Calculated properties

(100)-oriented SrMgZnGe2 surface (I-4m2), t_film = 6.6 Å / HSE (remark: doubtful) / average DOS within approximately ±0.2 eV of the Fermi level 0.377 states/eV per atom
LuAlH6 (Fm-3m) / GGA-PBEsol / Voigt–Reuss–Hill shear modulus 24.69 GPa / Hill Young's modulus EH 63.31 GPa / stiffness matrix element C11 126.8 GPa / stiffness matrix element C12 9.20 GPa / stiffness matrix element C44 12.56 GPa / highest Γ-point phonon frequency of the simulation cell 1990 1/cm
Pd3NiSe8 (C2/m), isolated sheet, 1L nanosheet / GGA-PBEsol / E_vac − E_CBM 4.84 eV
(110)-oriented Heusler TiCo2Si surface, t_film = 8.0 Å / GGA-PBEsol / surface energy γ 2.11 J/m2
L12 Fe3Ge, Sn substitutional on Fe (SnFe), 8.33% Sn-doped / GGA-PBEsol / mean dopant-site bond length (CN = 12) 2.657 Å / volume change per atom 3.042 %
Cu2Ga2STe3 (C2), Hg substituting for Cu, 1 in 8 / r²SCAN / unit cell dimension a 13.08 Å / unit-cell parameter b 5.931 Å / c-axis lattice parameter 5.916 Å / mean dopant-site bond length (CN = 4) 2.767 Å / volume change per atom 3.180 %
(100)-oriented IrPd2Zn5 surface (I4/mmm), t_film = 9.7 Å / SCAN+rVV10 / E_vac − EF 4.80 eV
ThCr2Si2-type BaRu2As2 (I4/mmm) / r²SCAN / V/N 21.5 Å^3/atom